Computed values

| Crystal | Symmetry | System | Method | Remark | Result |
|---|---|---|---|---|---|
| Al2Pd | I4/mmm | - | PET-OMAD-S (machine-learned potential) | - | mean atomic volume 14.9 A^3/atom |
| As5In6Sb | Cm | - | MACE-MPA-0 (machine-learned potential) | - | E_f -0.11 eV atom⁻¹ |
| As2PdRb2 | Cmcm | - | optB88-vdW | doubtful: it includes the strain energy of another functional's geometry | E_f -0.55 eV atom⁻¹ |
| SnPt2SSe5 | P3m1 | - | r2SCAN+rVV10 | without LO-TO splitting | maximum zone-center phonon frequency (no LO-TO splitting) 312 cm-1 |
| beta-molybdenum monoboride | - | -1.6% biaxial strain in the (001) plane | MACE-MPA-0 (machine-learned potential) | without LO-TO splitting | maximum zone-center phonon frequency (no LO-TO splitting) 660 cm-1 |
| ZnWN2 | P63/mmc | - | DFT-r2SCAN | - | theoretical band gap Eg 0.48 eV |
| SbTaTi | I4/mmm | - | vdW-DF3-opt2 | - | E_f -0.32 eV atom⁻¹ |
| Cd2HgMgSe4 | I-42m | +1.2% biaxial strain in the (001) plane | DFT (LDA) | - | theoretical band gap Eg 0.40 eV |
| In2Pd2Sn | P-3m1 | - | rSCAN | doubtful: it includes the strain energy of another functional's geometry | E_f -0.46 eV atom⁻¹ |
| GaMgZr2 | P4/mmm | - | SG4 | without LO-TO splitting | maximum zone-center phonon frequency (no LO-TO splitting) 312 cm-1 |
| Al3As5In2 | I-4m2 | - | DFT-r2SCAN | - | mean atomic volume 25.0 A^3/atom |
| Ti4Ru4C3N | I4mm | - | DFT (LDA) | - | average DOS within approximately ±0.4 eV of the Fermi level 0.549 states/eV per atom |